## clean Cu(111) + 9.1 H/nm², recoil ejection of Cu from the surface, Cu given 5.27 eV along the outward surface normal, 9 Cu-Cu and 2 Cu-H bonds to the rest of the surface, Δz = 0.93 Å below the highest atom, 0.66 nm² cell, 0 K, single run
r2SCAN molecular dynamics results
F_restoring on Cu at t = 132.79 fs: 0.61 eV/Å
F_restoring on Cu at t = 178.99 fs: 0.26 eV/Å